Simulation summary

| Compound | Space group | Case | Functional | Unit-cell edge length a [angstrom] | Cell length b [angstrom] | c-axis lattice parameter [angstrom] | Density [g cm⁻³] | Average nearest-neighbor distance ⟨d_NN⟩ [angstrom] | Shortest W–X distance (X in the first shell) [angstrom] |
|---|---|---|---|---|---|---|---|---|---|
| W3Mo2 | Fmmm | +1.5% uniaxial strain along [001] | r²SCAN | 3.154 | 4.465 | 22.67 | 15.47 | 2.733 | 2.733 |